Calculated properties

Cs₂CaI₂Cl₂ (I4/mmm, #139) by PET-MAD-S 1.6 (machine-learned potential) (remark: doubtful: the cell and its end members may not have kept one structure) → mixing enthalpy with respect to I4/mmm Cs₂CaI₄ and I4/mmm Cs₂CaCl₄ 77.73 meV atom⁻¹
Cs2CaICl3 (Immm) by DFT-HSE06 (remark: doubtful: it includes the strain energy of another functional's geometry) → mixing enthalpy with respect to I4/mmm Cs₂CaI₄ and I4/mmm Cs₂CaCl₄ 54.48 meV atom⁻¹